1. NiPt (P-6m2): r²SCAN N_3d(E$_F$) of Ni in states/(eV·Ni atom) 1.41, N_5d(E$_F$) of Pt in states/(eV·Pt atom) 0.64
2. N$_2$Ti$_4$Zn (Cmcm, No. 63): r²SCAN N_3d(E$_F$) of Ti in states/(eV·Ti atom) 0.53, N_3d(E$_F$) of Zn in states/(eV·Zn atom) 0.020, N_2p(E$_F$) of N in states/(eV·N atom) 0.031